First-principles data

Formula & Symmetry & System & Method & Remark & Result \\
\hline
ZrF₄ bulk & C2/c & etch reaction ZrF4(s) + 2 Hhfac(g) → ZrF2(hfac)2(g) + 2 HF(g) & r2SCAN+rVV10 & - & overall reaction energy per atom removed 2.17 eV \\
4H-silicon carbide & - & iron on the silicon site (Fe(Si)), in its lowest form at each charge & HSE & the spin is unsure; not checked against measurements & lowest diagonal component of the elastic dipole tensor in its principal axes, for charge state +1 and a Fermi level at the valence band edge (positive if it swells the crystal) 1.7 eV; intermediate principal value of the elastic dipole tensor (positive = expansive) for charge state +1, Fermi level at the VBM 1.7 eV; maximum eigenvalue of the elastic dipole tensor Pij for q = +1 and EF = E_VBM (positive = expansive) 5.9 eV \\